{"formula": "orthorhombic Y2W3O12", "sg": "Pbcn", "xc": "r²SCAN shifted to the HSE06 gap", "refractive index at long wavelengths": 1.69, "electronic permittivity": 2.87, "refractive index at 589 nm": 1.72, "birefringence at long wavelengths": 0.005, "birefringence at 589 nm": 0.006, "Abbe number": 37}
{"formula": "TlH2I", "sg": "Pmmn", "xc": "r²SCAN+rVV10 shifted to the HSE06 gap", "refractive index at long wavelengths": 2.20, "electronic permittivity": 4.85, "refractive index at 589 nm": 2.34, "birefringence at long wavelengths": 0.167, "birefringence at 589 nm": 0.223, "Abbe number": 11}
{"formula": "potassium sodalite (Al3K4Si3O12Cl)", "xc": "r²SCAN shifted to the HSE06 gap", "refractive index at long wavelengths": 1.48, "electronic permittivity": 2.20, "refractive index at 589 nm": 1.49, "Abbe number": 71, "onset of direct absorption at 1 per μm [eV]": 6.75, "computed onset above band gap [eV]": 0.45}
{"formula": "VScMgO4", "sg": "C2/m", "xc": "r²SCAN+U shifted to the HSE06 gap", "refractive index at long wavelengths": 1.96, "electronic permittivity": 3.83, "refractive index at 589 nm": 2.02, "birefringence at long wavelengths": 0.100, "birefringence at 589 nm": 0.176, "Abbe number": 14}